Simulation summary

formula, space group, case, method, remark, result
Ga6BAs7, R3m, -, N12, -, E_f -0.2 eV per atom
V₃TaHf₂C₄, "C2, No. 5", -, PET-MAD-S 1.6 (machine-learned potential), -, "modulus of rigidity (Hill average) 120.7 GPa; VRH Young's modulus 299.6 GPa; highest phonon frequency at q = 0 for the cell used in the calculation 724.5 cm^-1; energy of mixing ΔE_mix (reference states: HfV₂C₂ and HfTa₂C₂, both in space group Immm) 18.45 meV/atom; Poisson's ratio (Voigt–Reuss–Hill average) 0.241; longitudinal sound velocity v_l (polycrystalline) 5.991 km s⁻¹"
Au₂Rb₆IBr₃, "C2, No. 5", -, DFT (PBEsol), -, effective mass of electrons 0.68 m_0
GaGd₃O, "Pm-3m, No. 221", "-3.6% strain along [001], no Poisson relaxation", MACE-MPA-0 (machine-learned potential), not the ground state, strain energy per atom 15.37 meV/atom; longitudinal stress in uniaxial tension (+) or compression (−) -6.536 GPa